First-principles data

amorphous InGaZnO_x (In/Ga/Zn molar ratio 2/1/2), In atom (bonded to 6 O at 2.10 to 2.60 Å), defect-free, quenched sample 3 by LAK on r2SCAN geometries (remark: such values missed their lab check, which had only other elements; a learned potential made the glass; the sign means little, as η is near 1) -> ¹¹⁵In C_Q -115 MHz
surface reaction BH<sub>2</sub>N(CH<sub>3</sub>)<sub>2</sub>_ads → N(CH<sub>3</sub>)<sub>2</sub>_ads + BH<sub>2</sub>_ads over Mo(111) by RPBE//rev-vdW-DF2 -> activation energy (E<sub>a</sub>) relative to the adsorbed reactant state 0.43 eV, apparent activation barrier, referenced to the gas-phase reactant -0.34 eV
gas-phase reaction Al(CH3)ClI → AlCl + CH3I by ωB97M-V//PBE0-D3(BJ) (remark: this method missed its lab check on main-group barriers; the program warned about an electronic state) -> activation enthalpy of an individual reaction step at 298 K 395.5 kJ mol⁻¹
neutral Cd atom interacting with a neutral La atom in vacuum, lowest electronic state found, relative to the separate atoms by scalar-relativistic PBE0 (remark: not checked against measurements) -> pair interaction energy at an interatomic distance of 1.4 Å 55.17 eV, pair interaction energy at an interatomic distance of 1.5 Å 38.39 eV, pair interaction energy at an interatomic distance of 1.6 Å 26.87 eV, pair interaction energy at an interatomic distance of 1.8 Å 13.42 eV, pair interaction energy at an interatomic distance of 2 Å 6.676 eV, pair interaction energy at an interatomic distance of 2.2 Å 3.112 eV
Ga1 In1 O4 Zn1 [P2/m, no. 10], O vacancy defect adjacent to substitutional Li on the Zn site, Ga and Zn ordered in rows, charge 0, spin 1/2, on the O site with 3 In and 1 Zn at a mean 2.12 Å, about Cs symmetry, nucleus: Ga with 5 O at 1.86 to 2.14 Å, 3.61 Å from the atom with the most spin, mean of 2 alike by DD-PBE0 on HSE06 geometries (remark: this charge is never the stable one; the isotropic part lacks core polarization) -> isotropic hf interaction constant a of ⁶⁹Ga 59.8 MHz, ⁶⁹Ga anisotropic hyperfine parameter b (A∥ = a + 2b) 1.59 MHz
*CHNH<sub>2</sub> → *CHNH + *H on the Ni/Si-terminated NiSi(111) facet by RPBE//rev-vdW-DF2 (remark: not checked against measurements) -> energy change of the surface reaction, each species adsorbed on its own -0.20 eV
*CNH<sub>2</sub> → *CNH + *H over Cu(111) by harmonic transition-state theory on r2SCAN+rVV10//rev-vdW-DF2 (remark: the same calculation in rev-vdW-DF2 missed its lab check on barriers) -> base-10 logarithm of the forward reaction rate constant in s⁻¹ at 200 °C -0.7, base-10 logarithm of the forward reaction rate constant in s⁻¹ at 300 °C 1.7, base-10 logarithm of the forward reaction rate constant in s⁻¹ at 400 °C 3.4, log10 k<sub>b</sub> (s⁻¹ per site, unit coverages) at 300 °C -0.6
MgAl<sub>2</sub>O<sub>4</sub> spinel, substitutional In on the Al site by r2SCAN with HSE06 band edges (remark: may be too deep; the host's gap may be too narrow) -> (2-/0) transition level above the valence band 6.75 eV, (2-/0) transition level below the conduction band 0.43 eV